| Formula | System | Functional | Breaking Mo-Cl bond distance at the TS [angstrom] | Magnitude of the TS imaginary frequency with the slab atoms held fixed [cm^-1] | net Bader charge on the adsorbate in the activated complex [e] | ZPVE correction to the forward barrier height [eV] |
|---|---|---|---|---|---|---|
| loss of one Cl atom from adsorbed MoCl₄ to the Mo(321) surface, leaving MoCl₃* and Cl*, at a silicon precoverage of 5.4 atoms per nm² | surface cell area 1.11 nm² | rev-vdW-DF2 | 3.09 | 63 | -1.41 | -0.01 |